| Crystal | Symmetry | System | Theory | Remark | Result |
|---|---|---|---|---|---|
| wurtzite gallium mononitride | - | Re replacing Ga (ReGa), charge +2, spin 1, about C3v symmetry, nucleus: Ga with 4 N at 1.93 to 2.03 Å, 3.27 Å from the atom with the most spin, mean of 3 alike | HSE06 | the isotropic part lacks core polarization | isotropic ⁶⁹Ga hyperfine coupling a 28.3 MHz; axial ⁶⁹Ga hyperfine coupling b (A∥ = a + 2b) 3.16 MHz |
| amorphous In-Ga-Zn oxide (In:Ga:Zn = 1:4:1) | - | O atom (neighbours Ga at 1.85 Å (which has 5 O), Ga at 1.86 Å (4 O), Zn at 2.05 Å (5 O), Ga at 2.07 Å (6 O)), defect-free, quenched sample 7, 1 eV broadening, energy scale calibrated to ZnO's measured peak | r2SCAN with half a core hole | not checked against measurements; a learned potential made the glass | peak cross-section of the O K-edge absorption (1st of 5 peaks) 1.29 Mb; peak cross-section of the O K-edge absorption (2nd of 5 peaks) 1.18 Mb; peak cross-section of the O K-edge absorption (3rd of 5 peaks) 0.73 Mb; peak cross-section of the O K-edge absorption (4th of 5 peaks) 0.76 Mb; peak cross-section of the O K-edge absorption (5th of 5 peaks) 0.61 Mb |
| near-interface V_O–S complex for HfO2/SiO2 on Si(001) | - | 0.1 Å into the amorphous SiO2 from interface 1, the upper (001) face of Si against SiO2 | HSE06 | one site in one model; the defect moves or rebonds away from this site | net spin moment (charge state +1) 1 μB; length of the S atom's shortest bond, to Si (charge state +1) 2.115 Å; intrinsic atomic orbital (IAO) charge of the S atom (charge state +1) -0.41 e; largest Hirshfeld spin of one atom, on Si (charge state +1) 0.58 μB |
| Mo(OH)Cl4* → MoCl4* + OH* on the Mo/Si-terminated tetragonal MoSi2(110) surface | - | - | rev-vdW-DF2 | this method puts whole depositions too far uphill | reaction energy (each species adsorbed separately) -0.35 eV |
| AlSb:S (F-43m, N_S = 5.4×10²⁰ cm⁻³, 3.12% of Sb sites) | - | periodic array of neutral dopants, at the undoped r2SCAN+rVV10 lattice, no spin-orbit coupling | LAK on r2SCAN geometries | not checked against measurements; its carriers are neither clearly free nor bound | energy of the conduction valley at L relative to the band edge (undoped host) 0.216 eV; energy of the conduction valley at Γ relative to the band edge (undoped host) 0.706 eV |
| (0001) surface of β-Si3N4 bearing 6.0 NH2 and 6.0 NH per square nanometer | - | band of the free N-H stretch of hydrogen-bonded NH2 bonded to Si (one mode per cell) at the reacting site before the step N-HfCl(NH2)2* + NH3 → N-Hf(NH2)3* + HCl (earlier: HfCl4 binds at N-H and loses Cl as HCl, then NH3 replaces the grafted group's Cl with NH2, releasing HCl (twice)), 1.5 nm² cell | r2SCAN+rVV10 | such values missed their lab check in r2SCAN+rVV10; rough for a hydrogen-bonded group | anharmonic wavenumber (Morse estimate) 3391 cm-1 |
| baddeleyite-type hafnium(IV) oxide | - | N–In complex (NO–InHf), charge -1, spin 1/2, on the O site with 3 Hf at a mean 2.08 Å, about C1 symmetry, nucleus: O with 4 Hf at 2.13 to 2.25 Å, 2.94 Å from the atom with the most spin | PBEsol on HSE06 geometries | this charge is never the stable one | isotropic ¹⁷O hyperfine coupling a -4.95 MHz; axial ¹⁷O hyperfine coupling b (A∥ = a + 2b) -2.86 MHz; quadrupole coupling eQVzz/h of ¹⁷O -0.69 MHz; net spin on the atom (in its Voronoi cell) 0.018 electrons |
| HfSiO4 | I41/amd | Sc on Hf's site, charge +1, spin 1, about C1 symmetry, nucleus: O with 1 Si at 1.67 Å, 1 Hf at 2.15 Å and 1 Sc at 2.77 Å, 2.87 Å from the atom with the most spin | HSE06 | a lower, rearranged state exists | principal ¹⁷O hyperfine value (smallest in size) 23.9 MHz; principal ¹⁷O hyperfine value (middle in size) 25.9 MHz; principal ¹⁷O hyperfine value (largest in size) -128 MHz; core-polarization part of the isotropic ¹⁷O hyperfine coupling 43.3 MHz |
| aqueous conversion of [Bi(CH3N5)2(OH)2(H2O)2]⁺ (octahedral, singlet, ligand bound by 2 ring N, protonated at ring N ×2) to [Bi(CH2N5)(CH3N5)(OH)(H2O)3]⁺ (octahedral, singlet, ligand bound by 2 ring N, protonated at ring N) | - | balanced by liquid water; ligand, in any protonation state: 5-aminotetrazolate | ωB97M-V/SMD//B3LYP-D4 with 12 explicit outer waters and a learned potential's vibrations | not checked against measurements; unsure by about 10 kJ/mol | standard Gibbs energy change at 25 °C 14.0 kJ/mol |
| polar orthorhombic (Pca21) Hf0.5Zr0.5O2 with N on 3.12% of the anion sites and compensating vacancies on 1.56% of the O sites | - | clamped to the polar phase's (111) plane at 0% biaxial strain, in its own lowest orientation, one quasi-random Hf16Zr16O61N2 cell | HSE06 on r2SCAN+rVV10 geometries | not checked against measurements | energy relative to the polar Pca21 film 0.0 meV per formula unit |
| Hf_Ga point defect close to the interface of amorphous HfO2 on amorphous InGa3Zn2O8 | - | 2.8 Å into the amorphous InGa3Zn2O8 from interface 1, at a site bonded to 4 O, Fermi level at the VBM of amorphous InGa3Zn2O8, against hcp Hf and α-Ga | r²SCAN | one site in one model; includes a wider rearrangement of the stack; not converged with the cell's size; not checked against measurements | formation energy (charge +1) -5.70 eV |
| gas-phase dissociation AsCl2(hmds) → AsCl(hmds) + Cl | - | hmds: bis(trimethylsilyl)amido | ωB97M-V//ωB97X-D3(BJ) | not checked against measurements | bond dissociation energy at 0 K 3.22 eV |
| cubic ordered AlSb0.75As0.25 | P-43m | Pb replacing Al (PbAl), an ordered alloy | r2SCAN+rVV10 with HSE06 band edges | this method missed its lab check | highest stable charge 1 e |
| fluorinated bixbyite In2O3(111), with 10.1 F per nm² | - | recoil ejection of O from the surface, kick along the outward normal to the O atom, which has 3 O-In bonds to the surface and lies 1.27 Å below the highest atom, 1.78 nm² cell at 0 K | r²SCAN | - | mean length of its O-In bonds to the surface (before the kick) 2.10 Å; Bader charge of the kicked O (before the kick) -1.20 e; mean Bader charge of the In bonded to it (before the kick) 1.99 e |
| t-phase HfO2 (space group P42/nmc) with 6.25 cation% La and 6.25 cation% Ta | - | clamped to the polar phase's (001) plane at -2% biaxial strain, in its own lowest orientation, one quasi-random Hf28La2Ta2O64 cell | r²SCAN | the same calculation in r2SCAN+rVV10 missed its lab check; the tetragonal cell is distorted, and is tetragonal only on average | energy relative to the polar Pca21 film 15.8 meV per formula unit |
| one Fe atom on suspended graphene with a tetravacancy of one C and its three nearest neighbours, mono-H-terminated at all 6 rim atoms | - | - | r2SCAN+rVV10 | this method missed its lab check | energy relative to the free atom (at the transition state for passing through) -1.13 eV; energy relative to an adatom on the pristine sheet (at the transition state for passing through) -0.47 eV |